Crystal	System	Theory	Remark	Transition level above valence band of Si0.75Ge0.25 (+1/-1) [eV]
(V_O + F) complex near the SiO2/Si0.75Ge0.25(001) interface with Si0.75Ge0.25 coherently strained to Si	z = 0.3 Å into Si0.75Ge0.25, with z = 0 at interface 1	TASK	one site in one model; the same calculation in HSE06 missed its lab check	0.35